Neutral V_Te in trigonal Ga4TeSe3 (P3m1) (32-atom cell, from the pure elements) was studied in PET-OMat-S (machine-learned potential) (remark: doubtful: it includes the strain energy of another functional's geometry), where its formation energy equals 1.52 eV.
Within DFT-LDA, a 2D sheet of monoclinic SbP2 (P21/m) (2 layers) is found to have a work function of 4.51 eV.
In experiments on SnO2 (P42/mnm), the electron affinity is 4.45 eV. Within RPBE, a (100)-oriented surface of cassiterite (SnO2) (9.5 Å film) is found to have an electron affinity of 6.69 eV.
Within GGA-PBE, a (11-20)-oriented trigonal Cd2MgSeTe2 surface (P3m1) (4.5 Å film) is found to have a surface energy of 0.20 J/m².
A sheet of WMoO6 (Pmn21) (1 layer) was studied in rev-vdW-DF2 (remark: doubtful), where its electron affinity equals 7.84 eV.
C_N (site 4 of 4) in rhombohedral GaAl5N6 (R3) (4.17% C) was studied in r2SCAN meta-GGA, where its net spin moment of the cell equals 0.998 μB and its largest spin moment on one atom equals 0.317 μB.
Within DFT-LDA, orthorhombic CoSi (Pnma) is found to have a density of states within about 0.4 eV of the Fermi level of 0.546 states/eV per atom.
a (001)-oriented C54 TiSi2 surface (Fddd) (6.4 Å film) was studied in DFT-LDA, where its density of states within about 0.2 eV of the Fermi level equals 0.921 states/eV per atom.
A 2D sheet of hexagonal BN (P-6m2) (2 layers) was studied in r2SCAN meta-GGA (remark: doubtful), where its ionization potential equals 6.09 eV.
a (001)-oriented CrB-type VB surface (8.9 Å film) was studied in GGA-PBE, where its surface energy equals 3.86 J/m².
a (11-20)-oriented rhombohedral KBiS2 surface (R-3m) (8.2 Å film) was studied in GGA-PBEsol, where its electron affinity equals 2.45 eV.
Within PBE+D3(BJ), a 2D sheet of 2H-SnS2 (1 layer) is found to have a cleavage energy of 0.32 J/m².
A neutral P vacancy (next to 6 Nb) in TaNb2P3 (P-6m2) (24-atom cell, from the pure elements) was studied in GGA-PBE, where its formation energy equals 4.11 eV.
Ag2Ga2Se3S (C2) was studied in DFT-LDA, where its volume equals 22.8 Å³ per atom.
Within PBE+D3, a (11-20)-oriented rhombohedral Hg2SeTe surface (R3m) (6.7 Å film) (remark: doubtful: it includes the strain energy of another functional's geometry) is found to have a surface energy of 0.39 J/m².
Within r2SCAN meta-GGA, rock salt ScC is found to have a density of states within about 0.2 eV of the Fermi level of 0.677 states/eV per atom and a mean Fermi velocity of 5.936 10⁵ m/s.